First-principles data

When a substitutional Be impurity at the B site (Be$_{B}$) in Cs$_{3}$B$_{6}$H$_{12}$Se$_{4}$Br [P6$_{3}$mc] (Wyckoff position 6c at (0.44, 0.56, 0.67), chemical potentials set by the host's decomposition phases) is calculated with r²SCAN with HSE06 band edges (remark: further charges may be stable), the E$_{form}$ (E$_{F}$ at midgap) is 2.02 eV.
When a K vacancy (V$_{K}$) in K$_{5}$Y$_{2}$Si$_{4}$O$_{13}$F [P2$_{1}$/m] (2e site at (0.3, 0.25, 0.49), most favorable growth conditions for the defect) is calculated with r²SCAN with HSE06 band edges (remark: further charges may be stable), the E$_{form}$ (E$_{F}$ at midgap) is -0.59 eV.
We ran r²SCAN with HSE06 band edges on Li in an interstitial position (Li$_{i}$) in RbHSO$_{4}$ (rubidium bisulfate) [Pc] (at the defect's most favorable μ limit) (remark: further charges may be stable) and found that its E$_{form}$ (E$_{F}$ at midgap) is 2.15 eV.
We ran r²SCAN+rVV10 with HSE06 band edges on a substitutional Li impurity at the Cd site (Li$_{Cd}$) in ordered Cd$_{0.8}$Zn$_{0.2}$Se [R3m] (3a site at x = 0, y = 0, z = 0.2, growth conditions giving the lowest defect formation energy) (remark: further charges may be stable) and found that its E$_{form}$ (E$_{F}$ at midgap) is 0.27 eV.